Simulation summary

Calculations on La2YLuO6 (Pm) with DFT-PBE yield a shortest Lu nearest-neighbour distance of 2.197 Å and a maximum first-shell bond length around lutetium of 2.685 Å.